Computed values

crystal & space group & system & functional & remark & gallium-69 hyperfine parameter along the principal axis of weakest coupling [MHz] & middle principal value of A(⁶⁹Ga) by magnitude [MHz] & principal value of A(⁶⁹Ga) with the greatest magnitude [MHz] \\
\hline
beta-Ga2O3 & C2/m & vacancy of O, charge +1, spin 1/2, on the O site with 3 Ga at a mean 1.91 Å, about Cs symmetry, nucleus: Ga with 3 O at 1.84 to 1.87 Å, with the most spin & hybrid DFT (HSE06) & this charge is never the stable one; the isotropic part lacks core polarization & 2046 & 2046 & 2268 \\
Si-I & - & Ga–C complex (Ga$_{\mathrm{Si}}$–C$_{\mathrm{i}}$), charge 0, spin 1/2, about C2v symmetry, nucleus: Ga with 1 C at 1.92 Å and 2 Si at 2.32 Å, part of the defect, 1.92 Å from the atom with the most spin & hybrid DFT (HSE06) & the isotropic part lacks core polarization & -99.9 & -102 & -102 \\
α-GaN & - & missing Ga atom (VGa), charge -2, spin 1/2, about Cs symmetry, nucleus: Ga with 4 N at 1.95 to 1.96 Å, 3.49 Å from the atom with the most spin & hybrid DFT (HSE06) & the isotropic part lacks core polarization & -6.42 & -7.63 & -8.00 \\
cubic GaP & - & missing Ga atom (VGa), charge -2, spin 1/2, about C3v symmetry, nucleus: Ga with 4 P at 2.36 to 2.37 Å, 4.5 Å from the atom with the most spin, mean of 3 alike & hybrid DFT (HSE06) & the isotropic part lacks core polarization & -9.09 & -9.43 & -10.1 \\